Simulation summary

compound; space group; theory; ΔE_f [eV per atom]
Ac1 N2 Pr1; No. 33; r2SCAN; -1.37
Cu1 Ni1 O2; No. 141; r²SCAN+U; -0.94
MnSO3F2; Cc; r²SCAN+U; -2.02
Hf2 N2 O1; No. 62; r²SCAN+rVV10; -2.44